First-principles data

Q: What does r²SCAN+rVV10 give for Ru(EtCp)2 adsorbed on bare α-Al2O3(0001) (associative (non-dissociative) adsorption at 0.73 nm⁻²)?
A: The deformation energy of the surface is 0.75 eV, the deformation energy of the adsorbate is 0.39 eV, the interaction energy of the deformed adsorbate and surface is -2.89 eV and the nonlocal dispersion term of the adsorption energy is -0.81 eV.

Task: estimate the r²SCAN+rVV10 result for nickel cluster containing 4 atoms, supported on tungsten(110) (adsorption only, no surface reaction) (remark: this method missed its lab check).
Answer: energy of the heaped or upright form less the flat-lying form 1.81 eV

Q: What does scalar-relativistic MP2 give for an isolated pair of neutral La and Lu atoms (lowest electronic state found, classical scattering by the repulsive part of the potential, by centre-of-mass energy) (remark: not checked against measurements; far from CCSD(T), as second order isn't enough)?
A: The momentum-transfer cross section (at 100 eV) is 5.58 Å², the momentum-transfer cross section (at 300 eV) is 3.63 Å² and the momentum-transfer cross section (at 1000 eV) is 2.09 Å².

Q: What does detailed balance with unit sticking on r²SCAN+rVV10//rev-vdW-DF2 give for Cl atom adsorbed on the Al/Co-terminated (110) surface of CoAl (remark: the same calculation in rev-vdW-DF2 missed its lab check on binding energies; the slab's lower magnetic state isn't used)?
A: The log10 of the desorption rate constant in s⁻¹ (200 °C) is -27.6, the log10 of the desorption rate constant in s⁻¹ (300 °C) is -20.3 and the log10 of the desorption rate constant in s⁻¹ (400 °C) is -15.1.

Q: What does DLPNO-CCSD(T)/CBS//B3LYP-D4 plus ωB97M-V/SMD solvation with no outer waters give for the formation of [CrO$_2$F$_2$] and H$_2$O from [CrO$_2$F(OH)] and HF in aqueous solution (remark: not checked against measurements, and ωB97M-V/SMD's mean absolute error on binding constants is 8.1 log units; a large T1 diagnostic)?
A: The log10 of the equilibrium constant at 25 °C is -2.4.

Task: estimate the rev-vdW-DF2 result for the reaction cyclo[CH(SiCl)CHCHCHCH]* → (Cp)* + SiCl* on Ni-terminated δ-Ni2Si(100) (axes b < a < c) (remark: this method missed its lab check).
Answer: activation barrier from the adsorbed reactant 0.65 eV

Q: What does harmonic transition-state theory on rev-vdW-DF2 give for the reaction MoH* → Mo* + H* on Mo/N-terminated β-Mo2N(001) (remark: this method missed its lab check on barriers)?
A: The log10 of the forward rate constant in s⁻¹ (200 °C) is 9.8, the log10 of the forward rate constant in s⁻¹ (300 °C) is 10.5, the log10 of the forward rate constant in s⁻¹ (400 °C) is 10.9 and the log10 of the backward rate constant in s⁻¹ (300 °C, per site at unit coverages) is 11.1.

Task: estimate the PBEsol ΔSCF on r²SCAN+rVV10 geometries result for a surface O atom (bonded to H and 3 Zr; donating an H bond to O; 1.3 Å below the adsorbate-free surface's top heavy atom) beside reacted tBuCOOH (split into C5H9O2 (on Zr) and H (on O)) on hydroxylated monoclinic ZrO$_2$($\bar{1}$11) surface (4.5 bridging OH/nm²) (adsorbed at an areal density of 0.75/nm²) (remark: its lab check passed, but had no case like this; other products may be lower).
Answer: core-level O 1s binding energy (from the vacuum level of the adsorbate-free surface, calibrated to one measured line) 536.20 eV and core-level O 1s binding-energy shift (relative to the substrate's own line) 1.37 eV

Q: What does RPBE//rev-vdW-DF2 give for the reaction cyclo[C(C)CCHCHCH]* → CCHCHCHCC* on Al/Sc-terminated Al3Sc(111)?
A: The activation barrier from the adsorbed reactant is 0.51 eV.

Q: What does PBEsol give for Zn at the Σ11 (113)[1-10] symmetric tilt grain boundary in fcc Rh (one solute atom per 0.84 nm²) (remark: only its sign in r2SCAN was checked against measurements)?
A: The Rice-Wang change in the work of separation per solute atom (negative if embrittling) (solute at its most stable site on either fracture surface) is -0.67 eV.

Q: What does rev-vdW-DF2//r²SCAN+rVV10 give for a full inhibitor layer of N,N-dimethylaniline (bound by PhNMe2 → C8H10N* + ½ H2) on clean (100)-oriented TiN surface (lateral cell area 1.78 nm², 2.2 molecules per square nanometre) (remark: r2SCAN+rVV10 missed its lab check on layers' densities and losses; its electronic state is in doubt)?
A: The mean reaction energy per molecule is -0.57 eV and the reaction energy of putting back the most weakly held molecule is -0.80 eV.

Task: estimate the LAK on r²SCAN geometries result for a Zn atom (bonded to 4 O; 3.98 Å from the defect) at an O vacancy (charge +2; the missing O was bonded to 1 In and 3 Zn; nearest metals Zn at 2.0 Å, Zn at 2.2 Å, Zn at 2.5 Å, In at 2.6 Å and Zn at 3.4 Å) in amorphous In-Zn-O with In:Zn = 1:1 (remark: such values missed their lab check; a learned potential made the glass).
Answer: quadrupole coupling C_Q of ⁶⁷Zn 43.1 MHz

Q: What does HSE06 give for Mn incorporated on the Si sublattice in 3C-SiC (remark: a charge may not be stable; this method missed its lab check)?
A: The lowest stable charge is -2 e.

Q: What does r²SCAN give for a Ga atom (bonded to 4 O; 2.80 Å from the defect) at interstitial H (charge -1; as a hydroxyl; nearest metals Zn at 2.4 Å, Zn at 2.4 Å, Zn at 2.6 Å, Ga at 2.7 Å and Ga at 2.8 Å) in amorphous In-Ga-Zn-O (In:Ga:Zn = 1:3:6) (remark: such values missed their lab check; a learned potential made the glass; metals trap two of the electrons, and in HSE06 such forms are almost never as stable as charge +1; includes a lasting rearrangement of the glass)?
A: The quadrupole coupling C_Q of ⁷¹Ga is 16.8 MHz and the field-gradient asymmetry η is 0.78.

Task: estimate the harmonic transition-state theory on rev-vdW-DF2 result for the reaction Hf(NH2)Cl3* → Hf(HCl)(NH)Cl2* on Hf/N-terminated HfN(100) (remark: this method missed its lab check on barriers; the program warned about an electronic state).
Answer: log10 of the forward rate constant in s⁻¹ (200 °C) -16.2, log10 of the forward rate constant in s⁻¹ (300 °C) -10.8, log10 of the forward rate constant in s⁻¹ (400 °C) -7.0 and log10 of the backward rate constant in s⁻¹ (300 °C) 11.8

Q: What does ωB97M-V/C-PCM//B3LYP-D4 give for Si-C cleavage by HF$_2$⁻(aq) in SiF$_3$-CH(SiH$_3$)$_2$ (cluster model for SiC or SiCO) (3 additional explicit H₂O, etchant at 1 mol L⁻¹, associative reaction path) (remark: this method missed its lab check)?
A: The Gibbs energy of the product complex relative to the separated reactants (25 °C) is -110.8 kJ/mol.

Q: What does r²SCAN+rVV10 give for MeOH adsorbed on a free monolayer of MoS2, with one top S in 16 missing (associative (non-dissociative) adsorption at 0.72 nm⁻²)?
A: The net Bader charge on the adsorbate is -0.01 e and the vacuum level shift on adsorption is -0.25 eV.

Task: estimate the PBEsol result for lanthanum-doped Hf$_{0.5}$Zr$_{0.5}$O$_2$ in the polar Pca2_1 phase, La on 6.25% of cation sites with compensating V_O on 1.56% of O sites (Hf$_{15}$Zr$_{15}$La$_2$O$_{63}$ SQS supercell, one configuration, matched to the polar phase's (111) plane at +1% biaxial strain, own lowest-energy orientation) (remark: not checked against measurements).
Answer: energy relative to the polar Pca21 film 0.0 meV per formula unit

Q: What does r²SCAN+rVV10 give for monoclinic (P21/c) Hf0.5Zr0.5O2 with Al on 12.5% of the cation sites and compensating vacancies on 3.12% of the O sites (clamped to the polar phase's (111) plane at +2% biaxial strain, in its own lowest orientation, one quasi-random Hf14Zr14Al4O62 cell) (remark: not checked against measurements)?
A: The mean optical permittivity is 4.67.

Task: estimate the r²SCAN result for a Ga atom (neighbours O at 1.89, 1.90 and 1.93 Å; nearest metal Ga at 2.88 Å; 1.68 Å from the defect) with the most spin in its sphere at an O vacancy (charge +1; the missing O was bonded to 2 Ga and 1 Zn; nearest metals Ga at 1.7 Å, Zn at 2.0 Å, Ga at 2.6 Å, Zn at 3.4 Å and Ga at 3.5 Å) in amorphous In-Ga-Zn-O (In:Ga:Zn = 1:2:1) (remark: a learned potential made the glass; this form is never the stable one in HSE06).
Answer: net s spin on the atom (in its PAW sphere) 0.173 electrons, net p spin on the atom (in its PAW sphere) 0.134 electrons and net d spin on the atom (in its PAW sphere) 0.000 electrons

Q: What does HSE06 give for silicon dangling bond with two Si neighbors and one O neighbor, near the interface of a Hf$_{0.5}$Zr$_{0.5}$O$_2$/SiO$_2$ bilayer on Si(001) (0.6 Å beneath the top (001) surface of Si in contact with SiO$_2$, interface 1) (remark: one site in one model)?
A: The net spin moment (charge state -1) is 0.00 μB, the length of the Si atom's shortest bond, to O (charge state -1) is 1.74 Å and the intrinsic atomic orbital (IAO) charge of the Si atom (charge state -1) is 0.17 e.

Q: What does r²SCAN give for the Σ5 (430)/(100)[001] asymmetric tilt grain boundary in fcc Ag (remark: this method missed its lab check)?
A: The grain boundary energy is 0.549 J/m² and the excess volume per area is 0.38 Å.

Task: estimate the RPBE result for Cu$_2$ScSi$_2$ [I4/mmm, no. 139] (remark: not checked against measurements).
Answer: squared Drude plasma energy (along a) 19.9 eV² and squared Drude plasma energy (along c) 15.4 eV²

Task: estimate the r²SCAN+rVV10 result for the reaction AsH3(g) → AsH2* + H* (dissociative adsorption) at the two atoms of one dimer (bare Ge and bare Ge) on clean silicon(001)-2×1 with its top two layers of germanium (cell cross-section 2.36 nm² parallel to the surface).
Answer: As-Ge distance at the transition state (a bond that the reaction forms) 2.47 Å, H-Ge distance at the transition state (a bond that the reaction forms) 1.99 Å, As-H distance at the transition state (a bond that the reaction breaks) 1.71 Å and lower bound on the transition state's imaginary frequency 859 cm-1

Task: estimate the transition-state theory on rev-vdW-DF2//r²SCAN+rVV10 result for the reaction [C2H3O2]* + Mo(CO)6 → [C2H3O2]Mo(CO)5* + CO at a full inhibitor layer of acetic acid (bound by AcOH + NH2* → C2H3O2* + NH3; 4.3 per nm²), less one molecule per cell, on a-Si$_3$N$_4$ with 4.3 NH$_2$/nm² and 4.3 NH/nm² (in-plane cell area 1.16 nm², pressure of the gas 10 Pa) (remark: not checked against measurements; its edge-sharing tetrahedra may be unusually reactive; one patch of a glass that a learned potential made; the slab has a lower form; with estimated vibrations).
Answer: log10 of the net rate per site in s⁻¹, ignoring competing reactions (150 °C) -9.1, log10 of the net rate per site in s⁻¹, ignoring competing reactions (250 °C) -7.3 and log10 of the net rate per site in s⁻¹, ignoring competing reactions (350 °C) -6.1

Q: What does PBE0-D3(BJ) give for the gas-phase reaction Ti(NMe2)4(PMe3) → Ti(NMe2)4 + PMe3?
A: The Ti-P distance to the leaving ligand in the reactant is 2.839 Å, the total Wiberg-Mayer bond order to the leaving ligand is 0.24, the relaxed force constant of the bond that breaks is 29 N/m, the Bader charge on the leaving ligand in the reactant is 0.06 e and the electronic dissociation energy to unrelaxed fragments is 72 kJ/mol.

Q: What does PBEsol give for calcium-doped wurtzite ZnO (33.3% of cation sites) (fully relaxed, one Zn$_{32}$Ca$_{16}$O$_{48}$ SQS, lowest unconstrained polarization switching pathway found for 48 f.u.) (remark: not checked against measurements)?
A: The switching barrier is 34.0 meV per formula unit.

Task: estimate the HSE06 result for Ag on Ti's site in rutile TiO2 [P42/mnm] (net spin 1 μB at charge -2 and 0 μB at charge -3) (remark: depends on the cell's size).
Answer: transition level above valence band (-2/-3) 1.81 eV and transition level below conduction band (-2/-3) 1.61 eV

Task: estimate the r²SCAN+rVV10 result for the reaction hexyne → C6H10* (in which its C bonds to the surface's O; hexyne = 3-hexyne) on native oxide of molybdenum, modeled as amorphous MoO$_3$ with 4.1 OH per nm² (cell footprint 1.46 nm²) (remark: one patch of a glass that a learned potential made).
Answer: C-O distance at the transition state (a bond that the reaction forms, shorter of two) 1.79 Å, C-O distance at the transition state (a bond that the reaction forms, longer of two) 2.25 Å and lower bound on the transition state's imaginary frequency 394 cm-1

Q: What does DD-PBE0 give for an interstitial O$_2$ molecule in 5:1:3 amorphous In-Ga-Zn oxide (ratio In:Ga:Zn) (for E$_F$ at the CB minimum and a reservoir of O$_2$ gas, at the edge of a void where it settles at charge 0 as triplet O$_2$, one O having zero metal coordination and its partner attached to In at 2.59 Å) (remark: a learned potential made the glass; not checked against measurements, and a related check on crystals missed; without dispersion; one site in one model)?
A: The formation energy (charge 0) is 0.66 eV, the formation energy (charge -1) is -0.07 eV and the formation energy (charge -2) is -0.22 eV.

Q: What does r²SCAN+rVV10 give for the reaction Si-N + HF → Si-F + H-N of one molecule with one Si-N bond in a-SiCN:H (39 at.% H, Si$_{36}$N$_{22}$C$_{28}$H$_{54}$) (at one 1.76 Å bond between the attacked Si (bonded to 1 H, 1 N, 2 C) and the leaving N (bonded to 3 Si, at 106° and 117° to the bond), selected for its low transition state) (remark: not checked against measurements; the glass is a bond-switching model)?
A: The energy of the molecule beside the bond before it reacts (relative to the free gas and the empty glass) is -0.50 eV.

Q: What does harmonic transition-state theory on rev-vdW-DF2 give for the reaction Zr(N(CH3)2)(Cp)* → Zr(Cp)* + N(CH3)2* on Si-terminated ZrSi2(021) (axes c < a < b) (remark: this method missed its lab check on barriers)?
A: The log10 of the forward rate constant in s⁻¹ (200 °C) is 9.8, the log10 of the forward rate constant in s⁻¹ (300 °C) is 10.4, the log10 of the forward rate constant in s⁻¹ (400 °C) is 10.8 and the log10 of the backward rate constant in s⁻¹ (300 °C, per site at unit coverages) is 3.9.